film of Sc2Te3(001) on IrP3(110) / r²SCAN+rVV10 with HSE06 band edges / valence band lineup (Sc2Te3 measured from IrP3): -0.11 eV / conduction band lineup (Sc2Te3 measured from IrP3): -0.47 eV